Computed values

Compound & Space group & Theory & Result & expt. \\
\hline
Na$_2$PdBr$_4$ & C2/m & r²SCAN+rVV10 & density ρ 4.11 g/cm³; energy relative to competing phases 35 meV per atom; cohesive energy (E$_{coh}$) 2.97 eV per atom & - \\
1T-ZrS2 & P-3m1 & r²SCAN+rVV10 & density ρ 3.76 g/cm³; energy relative to competing phases -55 meV per atom; cohesive energy (E$_{coh}$) 5.84 eV per atom & density 3.81 g/cm³, cohesive energy 5.98 eV per atom (heats of formation) \\
Bi$_2$HgO$_4$ & C2/m & r²SCAN+rVV10 & density ρ 9.56 g/cm³; energy relative to competing phases 24 meV per atom; cohesive energy (E$_{coh}$) 3.53 eV per atom & - \\
RbLi6Te & P4/mmm & PBEsol & density ρ 1.82 g/cm³; density of states at the Fermi level 0.46 per eV per atom & - \\
Al$_5$GeSb$_4$ & I$\bar{4}$ & r²SCAN+rVV10 & density ρ 4.13 g/cm³; cohesive energy (E$_{coh}$) 3.52 eV per atom; density of states at the Fermi level 0.323 per eV per atom & - \\
Mg$_3$Pd$_2$Bi & P4/mmm & r2SCAN & density ρ 7.07 g/cm³; energy relative to competing phases 74 meV per atom; cohesive energy (E$_{coh}$) 3.10 eV per atom; density of states at the Fermi level 0.37 per eV per atom & - \\
Cs$_2$Se (caesium selenide) & Fdd2 & r²SCAN+rVV10 & density ρ 4.14 g/cm³; energy relative to competing phases 78 meV per atom; cohesive energy (E$_{coh}$) 2.66 eV per atom & Cs2Se (phase not stated): density 4.39 g/cm³ (pycnometric), cohesive energy 2.85 eV per atom (heats of formation) \\
ScZrI$_4$ & Cm & r²SCAN+rVV10 & density ρ 5.40 g/cm³; energy relative to competing phases 61 meV per atom; cohesive energy (E$_{coh}$) 3.83 eV per atom & - \\
V$_2$O$_5$ (vanadium(V) oxide) & P4/nmm & r²SCAN+rVV10 & density ρ 3.48 g/cm³; energy relative to competing phases 21 meV per atom; cohesive energy (E$_{coh}$) 5.92 eV per atom & V2O5 (Pmmn): density 3.4 g/cm³ (given as relative density), cohesive energy 5.68 eV per atom (atomization enthalpy at 298 K, from measured heats, thermochemical cycle) \\
Na$_2$Zr$_2$P$_2$O & I4/mmm & r²SCAN+rVV10 & density ρ 3.71 g/cm³; energy relative to competing phases 196 meV per atom; cohesive energy (E$_{coh}$) 4.91 eV per atom; density of states at the Fermi level 0.33 per eV per atom & - \\
KTaB$_4$ & P6/mmm & r2SCAN & density ρ 6.42 g/cm³; energy relative to competing phases 81 meV per atom; cohesive energy (E$_{coh}$) 5.94 eV per atom; density of states at the Fermi level 0.11 per eV per atom & - \\
BaBeF$_4$ (barium fluoroberyllate) & I4$_1$/a & r2SCAN & density ρ 4.40 g/cm³; energy relative to competing phases 36 meV per atom; cohesive energy (E$_{coh}$) 5.46 eV per atom & - \\
TlAuHfTe$_3$ & P2$_1$/m & r2SCAN & density ρ 8.84 g/cm³; energy relative to competing phases 10 meV per atom; cohesive energy (E$_{coh}$) 3.73 eV per atom & - \\
Mg$_3$Rh$_4$As & P4/mmm & r2SCAN & density ρ 8.03 g/cm³; cohesive energy (E$_{coh}$) 4.29 eV per atom; density of states at the Fermi level 0.226 per eV per atom & - \\
Ca$_2$HgF$_6$ & P$\bar{3}$m1 & r²SCAN+rVV10 & density ρ 5.38 g/cm³; energy relative to competing phases 1 meV per atom; cohesive energy (E$_{coh}$) 4.58 eV per atom & - \\
SrPt$_3$Al$_2$ & P6/mmm & r2SCAN & density ρ 11.03 g/cm³; energy relative to competing phases -37 meV per atom; cohesive energy (E$_{coh}$) 5.44 eV per atom; density of states at the Fermi level 0.22 per eV per atom & - \\
NaBa$_2$N & P$\bar{3}$m1 & r²SCAN+rVV10 & density ρ 3.61 g/cm³; energy relative to competing phases 8 meV per atom; cohesive energy (E$_{coh}$) 3.07 eV per atom; density of states at the Fermi level 0.52 per eV per atom & - \\
ReGa3 & Pnma & r2SCAN & density ρ 10.18 g/cm³; cohesive energy (E$_{coh}$) 4.13 eV per atom; density of states at the Fermi level 0.253 per eV per atom & - \\
ordered Y$_2$Se$_{1.5}$S$_{1.5}$ & R32 & r2SCAN & density ρ 4.22 g/cm³; energy relative to competing phases 34 meV per atom; cohesive energy (E$_{coh}$) 5.56 eV per atom & - \\
AlBr$_3$ (aluminum tribromide) & Imm2 & r²SCAN+rVV10 & density ρ 3.57 g/cm³; energy relative to competing phases 45 meV per atom; cohesive energy (E$_{coh}$) 3.25 eV per atom & AlBr3 (P21/c): density 3.21 g/cm³ (298 K), cohesive energy 2.95 eV per atom (heats of formation) \\
Pb$_3$I$_2$Cl$_4$ & P$\bar{3}$m1 & r²SCAN+rVV10 & density ρ 5.62 g/cm³; energy relative to competing phases 41 meV per atom; cohesive energy (E$_{coh}$) 3.12 eV per atom & - \\
YbHg$_3$ & P6$_3$/mmc & r2SCAN & density ρ 13.44 g/cm³; energy relative to competing phases -43 meV per atom; cohesive energy (E$_{coh}$) 1.29 eV per atom; density of states at the Fermi level 0.54 per eV per atom & - \\
ordered LiMg$_{0.5}$Hg$_{0.5}$ & F$\bar{4}$3m & r2SCAN & density ρ 5.43 g/cm³; energy relative to competing phases 6 meV per atom; cohesive energy (E$_{coh}$) 1.63 eV per atom; density of states at the Fermi level 0.33 per eV per atom & - \\
Ca$_2$Ti$_3$O$_8$ & P2/m & r2SCAN & density ρ 3.46 g/cm³; energy relative to competing phases 165 meV per atom; cohesive energy (E$_{coh}$) 6.41 eV per atom & - \\